Computed values

Fe₂PtNi (Cmmm), biaxially strained by -1% in the (010) plane | DFT (PBE) | net spin moment 1.58 μB/atom
In₂GeSiO₇ (Cm) | DFT (PBEsol) | formation energy per atom -2.02 eV atom⁻¹
CsWN2F (P4/mmm) | PET-MAD-S 1.6 (machine-learned potential) | C44 92.42 GPa | ν_VRH 0.186 | longitudinal acoustic velocity (polycrystalline average) 5.908 km s⁻¹ | transverse sound velocity vt of the polycrystalline aggregate 3.670 km s⁻¹ | Debye temperature ΘD from the average sound velocity 495.5 K
ordered Ge₀.₁₂₅Si₀.₈₇₅ (P4̄3m) | PET-OMat-S (machine-learned potential) | volume per atom 20.8 Å^3/atom
ordered SnS₀.₂₅Se₀.₂₅Te₀.₅, ultrathin sheet, same cell size and shape as Ge₄SSeTe₂ | HSE06 hybrid DFT (remark: doubtful: this k-mesh is coarse for a metal) | vacuum work function 3.59 eV
Mo4SSe5Te2 (P3m1), +1.6% biaxial strain in the (0001) plane | WC (remark: doubtful: the gap is so narrow that the bands may be inverted) | electron effective mass 0.71 m₀
ordered PbZr₀.₅Ti₀.₅O₃ (Pmm2) | DFT (PBE) | volume per atom 14.3 Å^3/atom
TiIr₃O₈ (Cmmm) | SCAN (remark: doubtful: it includes the strain energy of another functional's geometry) | formation energy per atom -1.51 eV atom⁻¹
InBPSb (R3m) | optB88-vdW | C13 30.44 GPa | C33 165.5 GPa | C44 33.88 GPa | ν_VRH 0.240 | HV (empirical estimate) 6.429 GPa | longitudinal acoustic velocity (polycrystalline average) 4.954 km s⁻¹
ordered Sn₀.₂₅Ge₀.₇₅Te (Pm) | DFT-LDA | volume per atom 27.2 Å^3/atom
Co2RuO4 (Imma) | r2SCAN meta-GGA | volume per atom 10.0 Å^3/atom
AgAlO₂ (R3m), pressurized to 3 GPa | r2SCAN meta-GGA | electron effective mass 0.36 m₀